Calculated properties

CaNi₂P₄ (Fddd, orthorhombic) was studied in LDA (remark: doubtful: it includes the strain energy of another functional's geometry), where its energy of formation equals -0.68 eV/atom.